Calculated properties

tetragonal Ti$_3$NbIn$_2$ (P4/mmm, #123), 10 GPa
functional: DFT-PBEsol
density of states within about 0.2 eV of the Fermi level: 0.675 states/eV per atom